DFT results

According to SOGGA, Mn3Fe3Co2Ni2 (space group P4mm) (remark: doubtful) has a density of states within about 0.2 eV of the Fermi energy of 1.316 states/eV per atom, a spin polarization near EF of 21.99 % and a largest local spin magnetic moment μ_spin of 2.293 Bohr magnetons.
At the MS-PBEl level, trigonal BaSi₂ (space group P3̄m1) (-3% uniaxial strain along [1-100], other dimensions held) shows a density of states within about 0.2 eV of the Fermi energy of 0.258 states/eV per atom, an average vF of 5.690 10⁵ m/s, a total energy per atom referenced to zero strain of 9.591 meV per atom and a longitudinal stress in uniaxial tension (+) or compression (−) of -4.051 GPa.
At the HSE06+D3(BJ) level, NbS₃ (space group Cmcm) shows a density of states within about 0.2 eV of the Fermi energy of 0.217 states/eV per atom.
At the r2SCAN+SOC level, GaInLu₄N₂ (space group P6̄m2) (on the lattice of Y4InGaN2) shows a density of states within about 0.2 eV of the Fermi energy of 0.469 states/eV per atom.